First-principles data

r2SCAN-L predicts that the Hf_{Y} defect (5-fold site) in Y5Co2Si in Fmmm (1 in 20) has a density of states within about 0.4 eV of the Fermi level of 0.962 states/eV per atom.

LAK gives Ni6InSn in P-6m2 a density of states within about 0.4 eV of the Fermi level of 1.029 states/eV per atom.

SG4 gives the neutral C_{i} defect in CaY2Cu2Al7 in C2/m (36-atom cell) a density of states within about 0.4 eV of the Fermi level of 0.363 states/eV per atom.

r2SCAN+rVV10 predicts that the neutral V_{Pd} defect in Sc4Ru3Pd in P4/mmm (32-atom cell) has a density of states within about 0.4 eV of the Fermi level of 0.552 states/eV per atom.

PBEsol predicts that Fe5Ni3Ir3Ga in C2 has a density of states within about 0.4 eV of the Fermi level of 1.100 states/eV per atom, a spin polarisation near the Fermi level of 7.16 %, a largest spin moment on one atom of 2.580 μB and an energy of mixing from Fe5Ni6Ga and Fe5Ir6Ga in the C2/m structure of -3.477 meV/atom.

LDA predicts that the neutral V_{La} defect (site 1 of 2) in CaLa4Te5 in I4/mmm (50-atom cell) has a density of states within about 0.4 eV of the Fermi level of 0.442 states/eV per atom.

r2SCAN+SOC predicts that the Al_{In} defect in Y4Zn3In in R-3m (1 in 4) has a density of states within about 0.4 eV of the Fermi level of 0.692 states/eV per atom.

r²SCAN predicts that the neutral In_{Hf} defect in HfMn4In in F-43m (24-atom cell) has a density of states within about 0.4 eV of the Fermi level of 0.601 states/eV per atom, a spin polarisation near the Fermi level of -13.06 % and a largest spin moment on one atom of 3.734 μB.

HSE06 gives La2RhPdGe4 in Pm a density of states within about 0.4 eV of the Fermi level of 0.371 states/eV per atom.

TPSS predicts that TaNb2HfO8 in Pmmm has a density of states within about 0.4 eV of the Fermi level of 0.442 states/eV per atom.

HISS predicts that the neutral Co_{Zr} defect in ScZrCoSi2 in C2/m (30-atom cell) has a density of states within about 0.4 eV of the Fermi level of 0.295 states/eV per atom, a spin polarisation near the Fermi level of 11.41 %, a net spin moment of the cell of 8.421 μB and a largest spin moment on one atom of 2.003 μB.

r2SCAN+SOC gives MgLa2Au3Ga4 in P-4m2 a density of states within about 0.4 eV of the Fermi level of 0.463 states/eV per atom.

r²SCAN predicts that IrRh2Pt12 in I4/m has a density of states within about 0.4 eV of the Fermi level of 1.485 states/eV per atom and an energy of mixing from RhPt4 and IrPt4 in the I4/m structure of -1.353 meV/atom.

PBEsol gives YRuIn5 in P4/mmm a density of states within about 0.4 eV of the Fermi level of 0.414 states/eV per atom.

PBEsol gives the neutral V_{Pt} defect (site 3 of 3) in PdPt3Ge2 in Pmc2_1 (24-atom cell) a density of states within about 0.4 eV of the Fermi level of 0.223 states/eV per atom.

r²SCAN predicts that the Hg_{Ga} defect in ZrCu2Ga in Fm-3m (1 in 8) has a density of states within about 0.4 eV of the Fermi level of 0.272 states/eV per atom.

rMS-RPBEl gives the Al_{Sn} defect (site 1 of 4) in Sn4GeSi3 in R3m (1 in 16) a density of states within about 0.4 eV of the Fermi level of 0.172 states/eV per atom.

r²SCAN gives the neutral Pt_{Pd} defect in Pt4PdAu in P4/mmm (24-atom cell) a density of states within about 0.4 eV of the Fermi level of 1.245 states/eV per atom.

r2SCAN+rVV10 gives the Ti_{Nb} defect in FeNbGe2 in P4/nmm (1 in 8) a density of states within about 0.4 eV of the Fermi level of 0.363 states/eV per atom, a spin polarisation near the Fermi level of -29.58 %, a net spin moment of the cell of 23.26 μB and a largest spin moment on one atom of 2.882 μB.

PBEsol gives MgY3Pd4 in P4/mmm a density of states within about 0.4 eV of the Fermi level of 0.515 states/eV per atom.

HSE03 predicts that Ti2NbSi2 in P4/mbm has a density of states within about 0.4 eV of the Fermi level of 0.409 states/eV per atom.

optB88-vdW gives Ti4Pd2Si3Ge in Amm2 a density of states within about 0.4 eV of the Fermi level of 0.633 states/eV per atom.

rMS-RPBEl gives the neutral V_{Sb} defect in Sc10In3Sb3 in P-62m (32-atom cell) a density of states within about 0.4 eV of the Fermi level of 0.846 states/eV per atom.

r2SCAN+D3(BJ)-ATM predicts that the neutral Sc_{Mg} defect in MgSc2InN in P4/mmm (30-atom cell) has a density of states within about 0.4 eV of the Fermi level of 0.242 states/eV per atom.